Calculated properties

| compound | space group | system | theory | remark | result |
|---|---|---|---|---|---|
| SbP | R3m | neutral Sb vacancy, 32-atom cell | r²SCAN+D3(BJ) | - | average outward displacement of the defect's nearest neighbors 0.024 angstrom; largest atomic shift in the host crystal 0.113 angstrom |
| SrHBr2 | Pm, #6 | - | PET-OMAD-S+D3(BJ) (machine-learned potential) | - | Voigt–Reuss–Hill shear modulus 12.39 GPa; VRH-averaged elastic modulus E 32.01 GPa; highest Gamma-point phonon wavenumber of the calculated cell 4095 1/cm; νH 0.292; longitudinal sound speed in the polycrystalline material 3.129 km/s; polycrystalline transverse sound velocity 1.697 km/s |
| Mg2CrFeAl2O8 | Imm2 | - | optPBE-vdW | not the ground state | net spin moment 0.54 Bohr magnetons per atom |
| WSnS2Te2 | Cm, #8 | freestanding sheet, 3 layers | rVV10 | - | average DOS within approximately ±0.2 eV of the Fermi level 0.461 states/eV per atom |
| Zr2MoCu | Fm-3m, #225 | vanadium-for-molybdenum substitution, 1 in 8 | DFT-HSE06 | doubtful | substitution energy E_sub -0.42 eV |
| Al2Ga2N3P | Pm, #6 | - | DFT-r2SCAN | - | mean nearest-neighbour (NN) distance of aluminum for a coordination number of 2 1.902 angstrom; mean nearest-neighbour (NN) distance of gallium for a coordination number of 2 2.014 angstrom |
| La2ScGe2 (1 0 0) surface | P4/mbm, #127 | 14.9 Å film | HISS+SOC | doubtful: the smearing may have much effect on the result | E_vac − EF 2.43 eV |
| WCo5 | P-62m, #189 | - | PBEsol+DMFT | - | largest local d moment surviving at long times in the paramagnet 0.351 Bohr magnetons; maximum instantaneous local moment of a d shell 1.501 Bohr magnetons |
| Sc4SbS2 | Cmcm, #63 | - | PET-MAD-S 1.6 (machine-learned potential) | - | Voigt–Reuss–Hill shear modulus 49.79 GPa; VRH-averaged elastic modulus E 125.0 GPa; νH 0.255; longitudinal sound speed in the polycrystalline material 5.962 km/s; polycrystalline transverse sound velocity 3.420 km/s; Debye temperature derived from elastic moduli 414.1 K |
| Sc5CoAg4 (1 1 0) surface | P4/mmm, #123 | 9.2 Å film | DFT (LDA) | - | average DOS within approximately ±0.2 eV of the Fermi level 0.951 states/eV per atom; maximum local spin moment 0.002 Bohr magnetons |
| Sr2AgGa3Ge4 | P-4m2, #115 | neutral V_Ga (5-fold site), 30-atom cell | DFT-r2SCAN | - | average outward displacement of the defect's nearest neighbors -0.244 angstrom; largest atomic shift in the host crystal 0.277 angstrom |
| Pb2CdSnTe4 | P4mm, #99 | P_Te (next to 1 Cd, 1 Pb and 4 Sn), 1 in 16 | DFT-r2SCAN | - | substitution energy E_sub 1.33 eV |
| Ca2Ru2O7 | I41/amd, #141 | Pb_Ru, 1 in 8 | DFT-r2SCAN | - | substitution energy E_sub 1.65 eV |
| V5Cr3 (1 1 0) surface | P4/mmm, #123 | 10.2 Å film | HSE12s | - | E_vac − EF 4.88 eV |
| tetragonal scheelite BiVO4 | I41/a | Cr substituting for V, 1 in 4 | DFT-HSE06 | doubtful: the cell isn't fully relaxed | substitution energy E_sub 3.24 eV |
| Sn5GeSi4 | Cm, #8 | - | r²SCAN50 | - | calculated maximum bandgap in the neighbourhood of the Fermi energy 2.486 eV; calculated gap between the highest occupied and lowest unoccupied levels 2.486 eV |